{"compound": "aqueous-phase [Fe(C₂H₈N₂)₃]3+", "system": "octahedral, doublet, ligand bound by 6 amine N; ligand, in any protonation state: ethylenediamine", "method": "B3LYP-D4/C-PCM with no outer waters", "N-H bond length of the most positive H [Å]": 1.026, "zero-point energy [kJ/mol]": 930.4, "coordination number of Fe": 6}